DFT results

Compound & Space group & Method & Heat of formation [eV per atom] \\
\hline
Hg2(OH)Cl & P21/m & r2SCAN+D4 & -0.67 \\
Li$_2$BaBi$_2$ & I4/mmm & DFT (r2SCAN) & -0.83 \\
LiIn5Te8 & P-42m & r2SCAN+rVV10 & -0.51 \\
SrAl$_2$Se$_4$ & I422 & DFT (r2SCAN) & -1.46 \\